Simulation summary

| compound | symmetry | method | remark | result | measured |
|---|---|---|---|---|---|
| BiRuO4 | Pc | r2SCAN and PBEsol+U | - | ε∞ 19.1; phonon contribution to the static permittivity 37.4; RI 4.37; birefringence Δn 1.317; sub-bandgap reflectance 0.394; electronic polarisability 15.5 Å³ per formula unit | - |
| Ba4ZnTiTa2O12 | P4/mmm | r²SCAN | has imaginary modes | ε∞ 4.95; RI 2.22; birefringence Δn 0.003; sub-bandgap reflectance 0.144; electronic polarisability 36.5 Å³ per formula unit; largest ωLO among the polar modes 699 1/cm | - |
| FeInF6 | P-31c | r2SCAN+U and HSE06 | - | ε∞ 2.38; phonon contribution to the static permittivity 5.00; RI 1.54; birefringence Δn 0.032; sub-bandgap reflectance 0.046; electronic polarisability 7.89 Å³ per formula unit | - |
| K3Ce(PO4)2 | P2_1/m | r2SCAN+U and HSE06 | has imaginary modes | ε∞ 2.67; RI 1.64; birefringence Δn 0.043; sub-bandgap reflectance 0.058; electronic polarisability 17.4 Å³ per formula unit; largest ωLO among the polar modes 1128 1/cm | - |
| SrTe3O8 | P4_2/m | HSE06 | - | ε∞ 4.49; RI 2.12; birefringence Δn 0.267; sub-bandgap reflectance 0.129; electronic polarisability 20.5 Å³ per formula unit | - |
| GaPSe4 | P2_1/c | r2SCAN and r2SCAN+rVV10 | - | ε∞ 6.13; phonon contribution to the static permittivity 1.59; RI 2.48; birefringence Δn 0.241; sub-bandgap reflectance 0.180; electronic polarisability 23.9 Å³ per formula unit | - |
| La3NbO4Se2F2 | Pnma | HSE06 | - | ε∞ 5.06; RI 2.25; birefringence Δn 0.086; sub-bandgap reflectance 0.148; electronic polarisability 28.4 Å³ per formula unit | - |
| colquiriite-type LiSAF | - | HSE06 | - | ε∞ 1.93; RI 1.39; birefringence Δn 0.007; sub-bandgap reflectance 0.027; electronic polarisability 6.45 Å³ per formula unit | LiSrAlF6 (colquiriite, P-31c): refractive index = 1.4 (single crystal, Cr3+-doped laser crystal) |
| CaBiGaB2O7 | Cmm2 | HSE06 | - | ε∞ 3.74; RI 1.94; birefringence Δn 0.077; sub-bandgap reflectance 0.102; electronic polarisability 15.0 Å³ per formula unit | - |
| Ba3AlS4Br | Pnma | r2SCAN and r2SCAN+rVV10 | - | ε∞ 4.44; phonon contribution to the static permittivity 7.95; RI 2.11; birefringence Δn 0.037; sub-bandgap reflectance 0.127; electronic polarisability 32.1 Å³ per formula unit | - |
| Ca2Ag2F7 | C2/m | HSE06 | - | ε∞ 9.75; RI 3.12; birefringence Δn 2.848; sub-bandgap reflectance 0.265; electronic polarisability 29.1 Å³ per formula unit | - |
| MnScO3 | P6_3cm | r2SCAN+U and HSE06 | - | ε∞ 4.79; phonon contribution to the static permittivity 10.9; RI 2.19; birefringence Δn 0.140; sub-bandgap reflectance 0.139; electronic polarisability 7.33 Å³ per formula unit | - |